Calculated properties

TASK predicts that hexagonal CaCdOS [P6$_3$mc] (uniaxial [0001] strain of +1.5%) has an effective mass of electrons of 0.36 m0.
LDA predicts that monoclinic AgAuN$_2$O$_6$ [P2] (external pressure of 4 GPa) has an effective mass of electrons of 1.69 m0.
MGGAC predicts that monoclinic Ca$_2$HgI$_2$O$_2$ [C2/m] has an effective mass of electrons of 0.50 m0.
SOGGA gives rhombohedral Al$_4$MgSe$_8$Zn [R3m] an effective mass of electrons of 0.12 m0.
PBEsol gives orthorhombic HfO$_2$ (hafnium(IV) oxide) [Pmn2$_1$] (applied [100]–[010] shear of +3.38%) an effective mass of electrons of 1.06 m0.
r²SCAN predicts that hexagonal Ba$_2$BiLi$_2$Sb [P$\bar{6}$m2] (applied [0001]–[11$\bar{2}$0] shear of +3%) (remark: doubtful) has an effective mass of electrons of 0.37 m0.
SOGGA predicts that monoclinic C$_5$FeO$_5$ [C2/c] (external pressure of 4 GPa) has an effective mass of electrons of 3.88 m0.
r2SCAN+D3(BJ) gives monoclinic C$_6$H$_3$F$_3$ [C2/c] (external pressure of 3 GPa) an effective mass of electrons of 2.58 m0.
PBEsol gives AgGaS2 [P3m1] (remark: doubtful: the cells may differ in a second way, such as a distortion that only some of them made, so their differences needn't come from the stated change) an effective mass of electrons of 0.29 m0.
HSE06+D3 predicts that triclinic C$_6$H$_8$O$_4$ [P1] (remark: doubtful) has an effective mass of electrons of 2.45 m0.
LDA predicts that monoclinic C$_7$H$_4$Br$_2$O [P2$_1$/m] (+3% biaxial strain in (010), no Poisson relaxation) has an effective mass of electrons of 4.46 m0.
TASK gives Cd4SSe2Te [P-4m2] an effective mass of electrons of 0.15 m0.